Simulation summary

According to harmonic transition-state theory on optB88-vdW//rev-vdW-DF2, Si$_{2}$H$_{6}$(ads) → SiH$_{3}$SiH$_{2}$(ads) + H(ads) on Mo(110) at a Si precoverage of 10.7 nm⁻² (surface cell area 1.12 nm²) (remark: the same calculation in rev-vdW-DF2 missed its lab check on clean surfaces' barriers) has a log10 of the forward rate constant in s⁻¹ (200 °C) of 9.9, a log10 of the forward rate constant in s⁻¹ (300 °C) of 10.2, a log10 of the forward rate constant in s⁻¹ (400 °C) of 10.5, a log10 of the backward rate constant in s⁻¹ (300 °C, per site at unit coverages) of 2.1 and a log10 of the reaction probability per collision from the gas (300 °C) of -1.1.
According to rev-vdW-DF2//r2SCAN+rVV10, tetrakis(tert-butoxo)hafnium adsorbed on a full inhibitor layer of butylphosphonic acid (bound by BuPO3H2 → PC4H10O3* + ½ H2; 5.4 per nm²) on clean Cu(111) surface (1.48 nm² supercell) (remark: not checked against measurements) has a molecular adsorption energy (negative if bound) of -0.52 eV.